DFT results

B2NP in R3m, -0.8% biaxial strain in the (0001) plane / GFN1-xTB (tight binding) (remark: without LO-TO splitting) / highest optical phonon frequency at Γ: 961 cm-1
delta-AuSn in P6_3/mmc, #194, uniaxial strain ε = -1% along [11-20] / PET-MAD-S 1.6 (machine-learned potential) (remark: without LO-TO splitting) / highest optical phonon frequency at Γ: 159 cm-1